Calculated properties

H-terminated Si(110) (one H per top-layer Si atom), surface Si atom (bonded to 3 Si, and to C of the adsorbate; 0.1 Å above the adsorbate-free surface's top heavy atom) beside reacted C2H4 (turned into C2H5 (with H from the slab, on Si)), 0.80 nm⁻² coverage by r2SCAN ΔSCF on r2SCAN+rVV10 geometries (remark: other products may be lower) -> Si 2p3/2 BE (vs. E_vac of the adsorbate-free surface, one-point calibration to experiment) 104.03 eV, Si 2p3/2 CLS relative to the substrate component 0.14 eV, initial-state contribution to the Si 2p3/2 core-level shift relative to the substrate peak -0.15 eV, final-state (screening) contribution to the Si 2p3/2 binding energy shift from the substrate line 0.29 eV